First-principles data

| compound | symmetry | system | method | result |
|---|---|---|---|---|
| ZrHfCa$_2$Sb$_4$ | P2/m | $\mathrm{Bi_{Sb}}$ defect (next to 3 Ca, 1 Hf and 2 Zr), 1/16 substitution | HSE06 | substitutional energy 0.53 eV |
| In2ZrI6 | R-3 | sheet, 2 layers | rVV10 | cleaving energy 0.28 J/m2 |
| Ru$_3$GeSi$_2$ | P4/mmm | neutral $\mathrm{Ru_{Si}}$ defect, supercell size: 24 atoms, reference: pure elements | PBEsol | defect formation energy 3.03 eV |
| In$_2$Rh$_3$Mg | Cmmm | (010) surface, 13.4 Å slab | PBEsol | γ$_{surf}$ 1.66 J/m2 |
| Ga$_3$Rh$_2$Sr$_2$ | C2/m | - | HISS | electronic DOS in a window of about ±0.4 eV centered on the Fermi energy 0.326 states/eV per atom |
| Zr$_2$Hf$_3$SSe$_9$ | Cm | two-dimensional crystal, number of layers: 2 | HSE12 | ionization potential 6.30 eV |
| TaNa$_2$RbSe$_4$ | I$\bar{4}$2m | - | HSE06 | formation energy from the elements -1.16 eV atom⁻¹ |
| Zn$_3$CdS$_2$Se$_2$ | Cm | (010) surface, 7.9 Å slab | HSE06 | EA 3.56 eV |
| HfTlS$_2$Cl | P2$_1$/m | (100) surface, 16.0 Å slab | revTPSS | EA 4.03 eV |
| ZnRu$_6$Si$_5$ | C2/m | neutral $\mathrm{Zn_{Si}}$ defect (site 2 of 3), supercell size: 24 atoms, reference: pure elements | r²SCAN | defect formation energy 1.11 eV |
| Fe$_2$ErSi$_2$ | I4/mmm | - | HSE12s | electronic DOS in a window of about ±0.4 eV centered on the Fermi energy 0.359 states/eV per atom; spin polarization near the Fermi level -25.63 %; largest atomic spin magnetic moment 3.018 μ_B |
| GaV$_2$ | - | film with its surfaces parallel to the (110) planes, film thickness ~11 Å | PBEsol | total magnetic moment per atom 0.30 Bohr magnetons per atom |